Formula & Space group & Case & Functional & Remark & Result \\
\hline
W$_5$Si$_3$ (pentatungsten trisilicide) & I4/mcm & C interstitial defect (C$_\text{i}$) & LAK + defect scattering theory & not checked against measurements; spin-orbit coupling would change it & direction-averaged residual resistivity per atomic percent in the dilute limit 34.2 μΩ cm per at.% \\
NbSi$_2$ (niobium disilicide) & P6$_2$22 & substitutional W impurity at the Si site (WSi) & RPBE + defect scattering theory & not checked against measurements & direction-averaged residual resistivity per atomic percent in the dilute limit 69.4 μΩ cm per at.% \\
PtSi & Pnma & Ge on Pt's site & RPBE + defect scattering theory & not checked against measurements; the crystal distorts easily, so it may depend on the cell & direction-averaged residual resistivity per atomic percent in the dilute limit 51.5 μΩ cm per at.% \\
AlSc & Pm$\bar{3}$m & antisite Sc on the Al sublattice (ScAl) & r2SCAN + defect scattering theory & not checked against measurements; may not be converged with the cell's size; it's magnetic in only some functionals & specific residual resistivity (dilute limit) 16.6 μΩ cm per at.% \\
NiAl (nickel monoaluminide) & Pm$\bar{3}$m & substitutional Mo impurity at the Ni site (MoNi) & LAK + defect scattering theory & not checked against measurements & specific residual resistivity (dilute limit) 12.1 μΩ cm per at.% \\
Rh & Fm-3m & Cr on Rh's site & r2SCAN + defect scattering theory & it's magnetic in only some functionals & specific residual resistivity (dilute limit) 1.46 μΩ cm per at.% \\
Al2Sc & Fd-3m & off-center Cl on Al's site & PBEsol + defect scattering theory & not checked against measurements & specific residual resistivity (dilute limit) 27.9 μΩ cm per at.% \\
Ru (ruthenium) & P6$_3$/mmc & off-center substitutional F at the Ru site & PBEsol + defect scattering theory & another form has nearly the same energy & direction-averaged residual resistivity per atomic percent in the dilute limit 8.55 μΩ cm per at.% \\
Ir (iridium) & Fm$\bar{3}$m & N interstitial defect (N$_\text{i}$) & PBEsol + defect scattering theory & - & specific residual resistivity (dilute limit) 3.82 μΩ cm per at.% \\
W & Im-3m & Ni on W's site & r2SCAN + defect scattering theory & - & specific residual resistivity (dilute limit) 7.92 μΩ cm per at.% \\
CoSi$_2$ (cobalt disilicide) & Fm$\bar{3}$m & substitutional Nb impurity at the Si site (NbSi) & PBEsol + defect scattering theory & not checked against measurements & specific residual resistivity (dilute limit) 12.7 μΩ cm per at.% \\
Mo$_3$Si (trimolybdenum silicide) & Pm$\bar{3}$n & substitutional Ni impurity at the Si site (NiSi) & LAK + defect scattering theory & not checked against measurements & specific residual resistivity (dilute limit) 11.1 μΩ cm per at.% \\